RPBE//rev-vdW-DF2 predicts that an acac overlayer on the (10-15) face of ruthenium (1.35 nm² cell, acac: acetylacetonate) (remark: not checked against measurements; lies above a mixture of thinner and denser layers in rev-vdW-DF2) has a mean formation energy per adsorbate (3.7 per nm², against CH4(g), H2O(g) and H2(g)) of 6.54 eV. optB88-vdW//rev-vdW-DF2 predicts that an adlayer of MoCp on Mo(321) (1.11 nm² cell) (remark: not checked against measurements) has a mean formation energy per adsorbate (0.9 per nm², against Mo(s), CH4(g) and H2(g)) of 3.80 eV, a mean formation energy per adsorbate (1.8 per nm², against Mo(s), CH4(g) and H2(g)) of 3.65 eV, a mean formation energy per adsorbate (2.7 per nm², against Mo(s), CH4(g) and H2(g)) of 3.72 eV, a mean formation energy per adsorbate (3.6 per nm², against Mo(s), CH4(g) and H2(g)) of 4.02 eV, a mean formation energy per adsorbate (4.5 per nm², against Mo(s), CH4(g) and H2(g)) of 4.64 eV and a mean formation energy per adsorbate (6.3 per nm², against Mo(s), CH4(g) and H2(g)) of 5.66 eV. optB88-vdW//rev-vdW-DF2 gives an adsorbed CH₃C layer on the Si-terminated (210) surface of TiSi (lattice constants b < c < a) (in-plane cell area 0.97 nm²) (remark: not checked against measurements; the surface itself rearranges) a mean formation energy per adsorbate (10.3 per nm², against CH4(g) and H2(g)) of 2.41 eV. r2SCAN+rVV10//rev-vdW-DF2 predicts that an adlayer of MoCp on Si-terminated hexagonal MoSi2(10-11) (1.78 nm² cell) (remark: not checked against measurements; at best metastable in rev-vdW-DF2; lies above a mixture of thinner and denser layers in rev-vdW-DF2; may be too high, as it was run without spin) has a mean formation energy per adsorbate (2.2 per nm², against Mo(s), CH4(g) and H2(g)) of 4.99 eV. optB88-vdW//rev-vdW-DF2 predicts that an adlayer of atomic O on Ni-terminated δ-Ni2Si(100) (axes b < a < c) (1.05 nm² cell) (remark: not checked against measurements; the surface itself rearranges; at best metastable in rev-vdW-DF2; may be far too high, as forms that rebuild the surface were set aside) has a mean formation energy per adsorbate (11.5 per nm², against O2(g)) of -2.56 eV and a mean formation energy per adsorbate (15.3 per nm², against O2(g)) of -2.40 eV. r2SCAN+rVV10//rev-vdW-DF2 predicts that an adlayer of atomic F on Si-terminated CoSi2(111) (1.12 nm² cell) (remark: not checked against measurements; the surface itself rearranges) has a mean formation energy per adsorbate (13.5 per nm², against F2(g)) of -4.00 eV. optB88-vdW//rev-vdW-DF2 gives an adsorbate layer of CH on NbSi₂(10-12) with Si termination (in-plane cell area 1.53 nm²) (remark: not checked against measurements; the surface itself rearranges) a mean formation energy per adsorbate (7.8 per nm², against CH4(g) and H2(g)) of 1.19 eV, a mean formation energy per adsorbate (9.8 per nm², against CH4(g) and H2(g)) of 1.27 eV and a mean formation energy per adsorbate (10.4 per nm², against CH4(g) and H2(g)) of 1.31 eV. optB88-vdW//rev-vdW-DF2 gives O adlayer on the Si-terminated C54 TiSi₂(111) surface (in-plane cell area 1.36 nm²) (remark: not checked against measurements; the surface itself rearranges; lies above a mixture of thinner and denser layers in rev-vdW-DF2) a mean formation energy per adsorbate (2.2 per nm², against O2(g)) of -3.67 eV, a mean formation energy per adsorbate (4.4 per nm², against O2(g)) of -3.74 eV, a mean formation energy per adsorbate (6.6 per nm², against O2(g)) of -3.85 eV, a mean formation energy per adsorbate (8.8 per nm², against O2(g)) of -3.80 eV, a mean formation energy per adsorbate (11.0 per nm², against O2(g)) of -3.78 eV and a mean formation energy per adsorbate (13.2 per nm², against O2(g)) of -3.88 eV. RPBE//rev-vdW-DF2 gives an adlayer of NiCp on Ni/Si-terminated NiSi(111) (in-plane cell area 1.16 nm²) (remark: not checked against measurements; a forced packing, past saturation) a mean formation energy per adsorbate (5.2 per nm², against Ni(s), CH4(g) and H2(g)) of 7.11 eV. r2SCAN+rVV10//rev-vdW-DF2 gives an adlayer of SiH3 on Si-terminated NiSi2(111) (1.15 nm² cell) (remark: not checked against measurements) a mean formation energy per adsorbate (0.9 per nm², against SiH4(g) and H2(g)) of -0.75 eV, a mean formation energy per adsorbate (2.6 per nm², against SiH4(g) and H2(g)) of -0.70 eV, a mean formation energy per adsorbate (4.3 per nm², against SiH4(g) and H2(g)) of -0.66 eV, a mean formation energy per adsorbate (5.2 per nm², against SiH4(g) and H2(g)) of -0.60 eV, a mean formation energy per adsorbate (6.1 per nm², against SiH4(g) and H2(g)) of -0.56 eV and a mean formation energy per adsorbate (6.9 per nm², against SiH4(g) and H2(g)) of -0.48 eV. r2SCAN+rVV10//rev-vdW-DF2 predicts that an adsorbate layer of CH₃CH(CH₂)CH₃ on Al₃Ti(110) with Al termination (in-plane cell area 1.4 nm²) (remark: not checked against measurements; lies above a mixture of thinner and denser layers in rev-vdW-DF2) has a mean formation energy per adsorbate (1.4 per nm², against CH4(g) and H2(g)) of 2.59 eV and a mean formation energy per adsorbate (2.1 per nm², against CH4(g) and H2(g)) of 2.58 eV. RPBE//rev-vdW-DF2 gives an adlayer of tmm on Al/Ru-terminated RuAl(110) (1.01 nm² cell, tmm: trimethylenemethane) (remark: not checked against measurements; a forced packing, past saturation) a mean formation energy per adsorbate (4.9 per nm², against CH4(g) and H2(g)) of 5.89 eV and a mean formation energy per adsorbate (5.9 per nm², against CH4(g) and H2(g)) of 6.48 eV. rev-vdW-DF2 gives SiH(ads) on Ir(211) (in-plane cell area 1.09 nm²) (remark: lies above a mixture of thinner and denser layers in rev-vdW-DF2) a mean formation energy per adsorbate (12.8 per nm², against SiH4(g) and H2(g)) of -1.55 eV. RPBE//rev-vdW-DF2 gives CH₃C(ads) on W(110) (in-plane cell area 1.14 nm²) a mean formation energy per adsorbate (0.9 per nm², against CH4(g) and H2(g)) of 1.05 eV, a mean formation energy per adsorbate (3.5 per nm², against CH4(g) and H2(g)) of 1.01 eV, a mean formation energy per adsorbate (5.3 per nm², against CH4(g) and H2(g)) of 1.30 eV, a mean formation energy per adsorbate (7.0 per nm², against CH4(g) and H2(g)) of 1.44 eV, a mean formation energy per adsorbate (8.8 per nm², against CH4(g) and H2(g)) of 1.74 eV and a mean formation energy per adsorbate (9.7 per nm², against CH4(g) and H2(g)) of 1.97 eV. RPBE//rev-vdW-DF2 predicts that atomic N adlayer on Ni(111) (in-plane cell area 0.85 nm²) (remark: not checked against measurements; at best metastable in rev-vdW-DF2; lies above a mixture of thinner and denser layers in rev-vdW-DF2; may be far too high, as forms that rebuild the surface were set aside) has a mean formation energy per adsorbate (13.0 per nm², against N2(g)) of 0.92 eV. r2SCAN+rVV10//rev-vdW-DF2 predicts that a layer of adsorbed CH3C(NCH3)2 on the Al/Co-terminated CoAl(110) slab (0.91 nm² cell, Me-amd: N,N'-dimethylacetamidinate) (remark: not checked against measurements; the slab's lower magnetic state isn't used) has a mean formation energy per adsorbate (1.1 per nm², against CH4(g), NH3(g) and H2(g)) of 3.19 eV, a mean formation energy per adsorbate (2.2 per nm², against CH4(g), NH3(g) and H2(g)) of 3.22 eV, a mean formation energy per adsorbate (3.3 per nm², against CH4(g), NH3(g) and H2(g)) of 3.57 eV and a mean formation energy per adsorbate (4.4 per nm², against CH4(g), NH3(g) and H2(g)) of 4.13 eV. r2SCAN+rVV10//rev-vdW-DF2 gives an overlayer of Cl atoms on ε-TaN(10-11) (N termination) (in-plane cell area 1.12 nm²) (remark: not checked against measurements; the surface itself rearranges; lies above a mixture of thinner and denser layers in rev-vdW-DF2) a mean formation energy per adsorbate (11.6 per nm², against Cl2(g)) of -2.13 eV. r2SCAN+rVV10//rev-vdW-DF2 gives an adlayer of CH3CH(CH2)CH3 on Al-terminated γ-TiAl(110) (1.37 nm² cell) (remark: not checked against measurements; the surface itself rearranges; at best metastable in rev-vdW-DF2; may be far too high, as forms that rebuild the surface were set aside; the slab's lower magnetic state isn't used) a mean formation energy per adsorbate (6.6 per nm², against CH4(g) and H2(g)) of 3.76 eV. optB88-vdW//rev-vdW-DF2 gives atomic F adlayer on Si/Ti-terminated Ti₅Si₃(0001) (in-plane cell area 1.44 nm²) (remark: not checked against measurements; the surface itself rearranges; lies above a mixture of thinner and denser layers in rev-vdW-DF2; its magnetic state may differ from rev-vdW-DF2's; the program warned about an electronic state) a mean formation energy per adsorbate (12.5 per nm², against F2(g)) of -4.08 eV. rev-vdW-DF2 predicts that an adlayer of SiCl on Co(0001) (0.85 nm² cell) (remark: not checked against measurements) has a mean formation energy per adsorbate (1.2 per nm², against SiH4(g), HCl(g) and H2(g)) of -2.01 eV, a mean formation energy per adsorbate (4.7 per nm², against SiH4(g), HCl(g) and H2(g)) of -2.12 eV, a mean formation energy per adsorbate (5.9 per nm², against SiH4(g), HCl(g) and H2(g)) of -2.12 eV, a mean formation energy per adsorbate (7.1 per nm², against SiH4(g), HCl(g) and H2(g)) of -2.12 eV, a mean formation energy per adsorbate (9.4 per nm², against SiH4(g), HCl(g) and H2(g)) of -1.95 eV and a mean formation energy per adsorbate (10.6 per nm², against SiH4(g), HCl(g) and H2(g)) of -1.81 eV. optB88-vdW//rev-vdW-DF2 gives adsorbed layer of Mo atoms on Si-terminated Mo₅Si₃(110) (in-plane cell area 1.01 nm²) (remark: not checked against measurements; at best metastable in rev-vdW-DF2; lies above a mixture of thinner and denser layers in rev-vdW-DF2) a mean formation energy per adsorbate (15.9 per nm², against Mo(s)) of 0.69 eV. r2SCAN+rVV10//rev-vdW-DF2 predicts that atomic Si overlayer on Mo₃Si(110), Si-terminated surface (in-plane cell area 1.35 nm²) (remark: not checked against measurements; at best metastable in rev-vdW-DF2) has a mean formation energy per adsorbate (20.7 per nm², against SiH4(g) and H2(g)) of 0.00 eV. RPBE//rev-vdW-DF2 gives adsorbed NH on the Al-terminated (001) surface of θ-CuAl₂ (in-plane cell area 1.46 nm²) (remark: not checked against measurements) a mean formation energy per adsorbate (0.7 per nm², against NH3(g) and H2(g)) of -0.96 eV, a mean formation energy per adsorbate (2.7 per nm², against NH3(g) and H2(g)) of -1.07 eV and a mean formation energy per adsorbate (5.5 per nm², against NH3(g) and H2(g)) of -1.09 eV. rev-vdW-DF2 gives an adlayer of Cp on Rh(211) (1.07 nm² cell) (remark: not checked against measurements; a forced packing, past saturation) a mean formation energy per adsorbate (4.7 per nm², against CH4(g) and H2(g)) of 4.99 eV.